SiC (silicon carbide) (P6₃mc, No. 186), interstitial F at the Si core of the basal 30° Shockley partial, 4H polytype, Burgers vector 1/3⟨1-100⟩, line along ⟨11-20⟩, glide plane (0001), core structure: glide set, with its core atoms paired along the line, one defect per 12.3 Å of line
functional: dielectric-dependent r²SCAN hybrid on r²SCAN geometries
remark: the same calculation in r2SCAN missed its lab check in Si
defect–dislocation interaction energy at E_F = E_g/2 above the VBM, attraction counted as positive, charge +1 at the core and -1 in bulk: 2.23 eV